Q: What does r²SCAN0 give for Sr7LuZr8(BO3)16 [P1]?
A: The computed band gap is 2.05 eV.

Task: estimate the r²SCAN+rVV10 result for In5Bi2Te (indium bismuth telluride) [I4/mcm].
Answer: volume 28.5 Å³ per atom

Task: estimate the r2SCAN result for AlCr2O6 (aluminum chromium oxide) [P321].
Answer: largest atomic moment 1.68 μB, magnetisation 0.43 T, size of the spin polarisation at Fermi level 100 % and lead of parallel spins over the best other order 78 meV per magnetic atom

Task: estimate the r2SCAN result for intermetallic Li2Mg2Ag5(001) surface [I4/mmm].
Answer: surface energy 0.86 J/m²

Task: estimate the HSE06+D3 result for AgHg2AlTe4 (silver mercury aluminum telluride) [Pmn21].
Answer: computed least direct gap 1.14 eV, computed band gap with spin-orbit coupling 0.89 eV, density 6.95 g/cm³ and energy above competing phases 7 meV/atom

Task: estimate the PBEsol result for a (21-30)-oriented surface of Rh2BiSb (rhodium bismuth antimonide) [P-6m2].
Answer: surface energy 1.15 J/m²

Q: What does r²SCAN+rVV10 give for SrHfAs2 (strontium hafnium arsenide) [R-3m]?
A: The shear modulus is 52 GPa and the Young's modulus is 127 GPa.

Q: What does r2SCAN give for Ra3Er2O5Cl2 [I4/mmm]?
A: The formation energy is -3.31 eV per atom.

Task: estimate the r²SCAN+U result for Ni2CoV3(PO4)6 [R3].
Answer: bulk modulus 146 GPa

Q: What does GW (G₀W₀@r²SCAN) give for ZrSnO3 (zirconium tin oxide) [R-3] (start: r²SCAN)?
A: The computed band gap is 3.53 eV.

Q: What does r2SCAN give for CaV4O6 [Cmcm]?
A: The density is 4.97 g/cm³, the energy above competing phases is 4 meV/atom and the cohesive energy is 6.08 eV/atom.

Task: estimate the r2SCAN result for a (001)-oriented surface of Ba2NbO4 (barium niobium oxide) [I4/mmm].
Answer: work function 2.24 eV